DFT results

Na7LiB4O10 (P1), +2% biaxial strain in the (001) plane; PBE; longest distance from Li to its first shell of neighbours: 2.653 Å; strain normal to the (001) plane: -1.866 %
SnZrSi₂O₈ (Immm, #71), -4.5% (001) biaxial strain, out-of-plane dimension fixed; rigid-ion Morse (force field); energy relative to the unstrained cell: 114.8 meV/atom; mean in-plane stress, positive in tension: -44.54 GPa